Simulation summary

| formula | space group | theory | computed smallest vertical QP gap minus fundamental QP gap (G₀W₀ without e–h interaction) [eV] |
|---|---|---|---|
| monoclinic LiBe₄In₄Al₅Si₆N₂₀ | Pc | G₀W₀@r²SCAN | 0.17 |
| LiScGeS4 | Pnma | G₀W₀@r²SCAN | 0.01 |